Calculated properties

dissociation of adsorbed CH3CH(CH3)NCHCH3 into adsorbed CH3CH(CH3)NCCH3 and H on the Co/Si-terminated CoSi2(110) surface
functional: rev-vdW-DF2
remark: this method missed its lab check
forward activation barrier from the adsorbed reactant: 0.47 eV
apparent activation barrier, referenced to the gas-phase reactant: -1.22 eV

cubic yttrium sesquioxide (Ia-3, no. 206), pair made of a missing O atom and Si incorporated on the Y sublattice, charge +3, C1 symmetry, atom: the defect's Si, with 4 O as neighbours
functional: DFT (r2SCAN)
highest local vibrational mode (LVM) frequency with only this atom allowed to move: 614 cm-1
ν̃_E (intermediate-stiffness axis, all other atoms fixed): 603 cm-1
single-atom vibrational frequency in the softest direction with all other atoms frozen: 554 cm-1

SiH2Cl adsorbed on Ru/Si-terminated CsCl-type RuSi(110) precovered with 3.1 PF3 per nm², lateral cell area: 0.97 nm²
functional: rev-vdW-DF2
nearest surface Ru distance from adsorbate Si: 2.37 Å
nearest-neighbor distance from adsorbate Si to surface Si: 2.90 Å
nearest surface Ru distance from adsorbate H: 1.75 Å
longest Si-H bond length in the adsorbate: 1.70 Å
silicon–chlorine bond length in the adsorbate: 2.09 Å

baddeleyite (zirconium(IV) oxide), Ag incorporated on the Zr sublattice, charge 0, spin 1/2, about C1 symmetry, nucleus: Zr with 7 O at 2.06 to 2.25 Å, 4.76 Å from the atom with the most spin
functional: PBEsol on HSE06 geometries
remark: a lower, rearranged state exists; the isotropic part is numerically unsure by about 3 MHz; the isotropic part lacks core polarization
isotropic hyperfine parameter a for zirconium-91: -4.42 MHz

bare GaAs(110), surface Ga atom (bonded to 3 As, and to C of the adsorbate; 0.1 Å below the adsorbate-free surface's top heavy atom) beside reacted GaEt3 (split into C4H10Ga (on As) and C2H5 (on Ga)), coverage 0.74 per nm²
functional: r2SCAN ΔSCF on r2SCAN+rVV10 geometries
remark: its lab check passed, but had no case like this; other products may be lower
ΔBE(Ga 2p3/2) vs. the substrate peak: -0.41 eV
initial-state contribution to the Ga 2p3/2 core-level shift relative to the substrate peak: -0.67 eV
Ga 2p3/2 core-level shift from the substrate line (final-state part only): 0.26 eV

OsAl (Pm-3m, no. 221), free-standing 1.82 nm thick (111) film, atomic layers: 21, termination: Al on both faces
functional: DFT (r2SCAN)
remark: this method missed its lab check on elements' work functions
work function: 4.82 eV

aqueous [Hg(CH2N5)2(H2O)3], square pyramidal, singlet, ligand bound by 2 ring N; ligand, in any protonation state: 5-aminotetrazolate
functional: ωB97M-V/SMD//B3LYP-D4 with 12 explicit outer waters
summed IAO partial charge of the outer waters: -0.18 e

missing O atom near the interface of a GeO2 film on Ge(110), at a depth of 4.4 Å in amorphous GeO2 from interface 1, 2-fold coordinated by Ge
functional: hybrid DFT (HSE06)
remark: one site in one model; this method missed its lab check
Fermi contact coupling of 73Ge at the atom carrying the most spin, charge state +1: -669.5 MHz

lone Na adatom on F/Si(111) with every first-layer Si atom bearing one F
functional: DFT (PBEsol)
remark: the same calculation in r2SCAN+rVV10 missed its lab check on metal adatoms; an idealized termination
adatom binding energy relative to the free atom (negative = bound): -2.434 eV

regular O atom (as a self-trapping site) near the interface of amorphous HfO2 on amorphous SiO2, at a depth of 1.1 Å in amorphous HfO2 from interface 1, 2-fold coordinated by Hf
functional: hybrid DFT (HSE06)
remark: one site in one model
net spin magnetic moment in charge state +2: 0.00 μ_B

alpha-aluminum(III) oxide (R-3c, no. 167), pair made of Zr incorporated on the Al sublattice and C incorporated on the O sublattice, charge +1, atom: O with 3 Al at 1.81 to 2.11 Å and 1 Zr at 1.98 Å, 2.0 Å from the defect
functional: r2SCAN ΔSCF
remark: such values missed their lab check
O 1s BE shift vs. pristine crystal: 0.20 eV
initial-state contribution to the O 1s core-level shift relative to the perfect crystal: 0.49 eV
ΔEB(O 1s) due to final-state effects (vs. the pristine host): -0.29 eV

bare (100)-oriented MgO surface, one impact of a neutral 50 eV Ar atom, incident along the normal, aimed at a point 0.1 Å from the highest Mg atom, on a line that passes 0.10 Å from Mg at the top and 0.09 Å from O 2.1 Å below the top, slab at 0 K, depths below the host's highest atom, negative above it
functional: r2SCAN molecular dynamics
remark: one trajectory, not a mean
projectile depth position (t = 28 fs): -0.76 Å
projectile depth position (t = 69.4 fs): -0.81 Å
projectile depth position (t = 112.9 fs): -2.07 Å
projectile depth position (t = 148.3 fs): -3.40 Å
projectile depth position (t = 165.2 fs): -4.07 Å
projectile depth position (t = 200.7 fs): -5.44 Å